First-principles data

[r2SCAN] YSc3Mg12 (P4/mmm): Y 4d orbital occupancy per atom = 3.0, DOS-weighted average of E − E_F over occupied Y 4d states = -1.02 eV, Sc 3d orbital occupancy per atom = 2.3, DOS-weighted average of E − E_F over occupied Sc 3d states = -0.81 eV
[r2SCAN] ordered SrIn0.5Ga0.5 (P4/mmm): In 5s orbital occupancy per atom = 1.6, DOS-weighted average of E − E_F over occupied In 5s states = -5.24 eV, In 5p orbital occupancy per atom = 2.7, DOS-weighted average of E − E_F over occupied In 5p states = -1.31 eV, Ga 4s orbital occupancy per atom = 1.7, DOS-weighted average of E − E_F over occupied Ga 4s states = -5.68 eV